DFT results

the (010) surface of non-polar orthorhombic (Pbcn) HfO2, with water at a chemical potential of -1.5 eV from a free molecule's energy at 0 K, lowest termination found by r²SCAN+rVV10 (remark: not checked against measurements) -> surface energy 1.74 J/m², water coverage 0 H2O per nm²
exposed (001) plane of monoclinic ZrO2 (P21/c), with water at a chemical potential of -1.0 eV from a free molecule's energy at 0 K, lowest termination found by r²SCAN+rVV10 (remark: this method missed its lab check) -> surface energy 1.14 J/m²
the (101) surface of non-polar orthorhombic (Pbcn) Hf0.5Zr0.5O2, bare, lowest termination found by r²SCAN+rVV10 (remark: not checked against measurements) -> surface energy 1.79 J/m²